Task: estimate the HSE06 result for monoclinic Ag2GaTe3 (#9).
Answer: computed VBM–CBM gap 0.00 eV

Q: What does HSE06 give for tetragonal TcAlSi (#107)?
A: The computed VBM–CBM gap is 1.19 eV.

Q: What does r2SCAN+rVV10 give for the (110) surface of CoNi8 (I4/mmm)?
A: The workfunction is 4.98 eV.

Q: What does r2SCAN+rVV10 give for monoclinic ordered AgGaSe0.5S1.5 (#5)?
A: The ΔEf is -0.59 eV per atom.

Task: estimate the r2SCAN result for a (101)-oriented orthorhombic La5Sn4 surface (#62).
Answer: workfunction 3.48 eV

Task: estimate the r2SCAN+D4 result for monoclinic ScZrTe4 (#10).
Answer: mean atomic volume 30.9 A^3/atom

Q: What does G0W0 with spin-orbit coupling give for zinc-blende CdS (F-43m)?
A: The computed VBM–CBM gap is 2.34 eV.
Experimentally, it has a band gap of 2.42 eV (sphalerite, 298 K).

Task: estimate the r2SCAN result for cubic CoPt3Si8 (#221).
Answer: ΔEf -0.43 eV per atom

Task: estimate the r2SCAN+rVV10 result for AgCrP2Se6 (C2/c) (remark: the magnetic order is undecided).
Answer: net spin moment 0.00 μ_B/atom

Q: What does r2SCAN give for the neutral aluminum vacancy in rhombohedral Al6C3N2 (#166) (under aluminum-rich conditions)?
A: The E_f is 4.76 eV.

Q: What does r2SCAN give for the neutral nickel vacancy in cubic UNi5 (#216)?
A: The change in total supercell magnetisation on introducing a vacancy is -0.93 μ_B.

Q: What does r2SCAN+rVV10 give for the neutral calcium vacancy in monoclinic Ca5ZnO6 (#12) (under calcium-rich conditions)?
A: The E_f is 8.65 eV.